Simulation summary

A C atom (in C3H8AlO2; bonded to 3 H and C; one of 2 alike) of the adsorbed product of the step O-AlMe(OiPr)* + H2O → O-Al(OH)(OiPr)* + CH4 (earlier: AlMe2(OiPr) monomer binds at O-H and loses Me as CH4) on α-cristobalite SiO2(101) with 4.9 single silanols per nm² (coverage 0.61 per nm²) was studied in HSE06 ΔSCF on r²SCAN+rVV10 geometries (remark: not checked against measurements; the product may have lower forms), where its chemical shift of the C 1s binding energy against C with 3 H and one C as neighbours in the free AlMe2(OiPr) molecule equals -0.22 eV.
A C atom (bonded to 3 H and In, and to Hf of the surface) of intact adsorbed InMe3 on hydroxylated m-HfO2(-111) slab with 2.3 singly coordinated and 2.3 bridge-bonded OH groups per nm² of surface (adsorbed at an areal density of 0.76/nm²) was studied in PBEsol ΔSCF on r²SCAN+rVV10 geometries (remark: not checked against measurements), where its C 1s XPS chemical shift vs. gas-phase In(CH3)3 (C bonded to 3 H and In) equals -0.94 eV.
A C atom (bonded to 2 O and C) of intact adsorbed acetic acid on bare Ru(0001) (coverage 0.99 per nm²) was studied in RPBE ΔSCF on r²SCAN+rVV10 geometries (remark: not checked against measurements), where its C 1s binding energy shift with respect to C bound to 2 O and another C in gaseous AcOH (adsorbate-free surface's work function added) equals -2.72 eV.
A C atom (bonded to H, 2 C and Pt, and to Al of the surface) of intact adsorbed Pt(MeCp)Me3 on bare α-Al2O3(0001) (coverage 0.73 per nm²) was studied in PBEsol ΔSCF on r²SCAN+rVV10 geometries (remark: not checked against measurements), where its core-level C 1s binding-energy shift (relative to C bonded to H, 2 C and Pt in gaseous Pt(MeCp)Me3, 1.43, 1.43 and 2.33 Å from its heavy neighbours) equals 0.11 eV.